Simulation summary

hybrid DFT (HSE06) gives Mg on C's site next to Sn on C's site in C (Fd-3m) (charge -1, spin 1/2, about C1 symmetry, nucleus: C with 4 C at 1.45 to 1.55 Å, 4.37 Å from the atom with the most spin) an isotropic ¹³C hyperfine coupling constant of 19.5 MHz, a dipolar ¹³C hyperfine coupling constant T (A∥ = a_iso + 2T) of 1.41 MHz, a spin-up minus spin-down electron count in the atom's Voronoi cell of 0.015 electrons, a l = 0 projected spin population in the atom's PAW sphere of 0.003 electrons and a p-orbital spin population in the atom's PAW sphere of 0.005 electrons.

DD-PBE0 on HSE06 geometries predicts that substitutional sulfur on the carbon site complexed with substitutional magnesium on the silicon site (SC–MgSi) in 4H-silicon carbide (P6_3mc, #186) (4H polytype, charge +1, spin 1/2, on the quasi-cubic site of C and the quasi-cubic site of Si, about C1 symmetry, nucleus: C with 3 Si at 1.81 to 1.84 Å and 1 Mg at 2.03 Å, 3.54 Å from the atom with the most spin) has an isotropic ¹³C hyperfine coupling constant of 10.9 MHz, a dipolar ¹³C hyperfine coupling constant T (A∥ = a_iso + 2T) of 15.0 MHz and a spin-up minus spin-down electron count in the atom's Voronoi cell of 0.146 electrons.